Computed values

Task: estimate the r2SCAN result for orthorhombic Ta2Fe7 (space group Fmmm).
Answer: bulk modulus 181 GPa